{"compound": "VNbLaSi₂C", "space_group": "#123", "system": "pressure: 15 GPa", "method": "PBEsol", "electronic density of states near the Fermi level (within about 0.4 eV) [states/eV per atom]": 0.554}
{"compound": "Sc3Ti5C8", "space_group": "R-3m", "method": "r2SCAN", "electronic density of states near the Fermi level (within about 0.4 eV) [states/eV per atom]": 0.360}
{"compound": "Pb₈AgCuAu₂Ni₄", "space_group": "#12", "system": "pressure: 3 GPa", "method": "r2SCAN", "electronic density of states near the Fermi level (within about 0.4 eV) [states/eV per atom]": 0.512}
{"compound": "Au₂ScO₄", "space_group": "#88", "method": "PBEsol", "electronic density of states near the Fermi level (within about 0.4 eV) [states/eV per atom]": 0.514}
{"compound": "Pb₄Ge₇C₅", "space_group": "#6", "system": "at the lattice parameters of Sn₄Ge₇C₅", "method": "r2SCAN", "electronic density of states near the Fermi level (within about 0.4 eV) [states/eV per atom]": 0.247}
{"compound": "AgPSe", "space_group": "#62", "system": "-0.8% biaxial strain parallel to (001)", "method": "MVS", "electronic density of states near the Fermi level (within about 0.4 eV) [states/eV per atom]": 0.094}
{"compound": "Hf₃CN₂", "space_group": "#12", "method": "WC", "electronic density of states near the Fermi level (within about 0.4 eV) [states/eV per atom]": 0.264}
{"compound": "VPt3Se6Te2", "space_group": "P3m1", "system": "+2% uniaxial strain along [11-20]", "method": "r2SCAN+D3(BJ)", "remark": "doubtful: the cells may differ in a second way, such as a distortion that only some of them made, so their differences needn't come from the stated change", "electronic density of states near the Fermi level (within about 0.4 eV) [states/eV per atom]": 0.344}